1. ZrFeSb in P63mc: GGA-PBEsol elastic constant C13 87.92 GPa, elastic constant C33 179.8 GPa, elastic constant C44 77.26 GPa, maximum spin magnetic moment on a single atom 1.039 μB, ν_VRH 0.292, longitudinal acoustic velocity (polycrystalline average) 5.195 km/s
2. Fe3Co2Pt7Ni2 in P4/mmm: GGA-PBEsol elastic constant C13 182.6 GPa, elastic constant C33 343.8 GPa, elastic constant C44 136.5 GPa, maximum spin magnetic moment on a single atom 2.891 μB, ν_VRH 0.296